Simulation summary

According to LDA, WMoSeTe3 in P3m1 (remark: doubtful: it includes the strain energy of another functional's geometry) has a ΔE_f of -0.28 eV per atom.

At the SevenNet-l3i5 (machine-learned potential) level, Cu5Co3 in P-6m2 shows a ΔE_f of 0.33 eV per atom.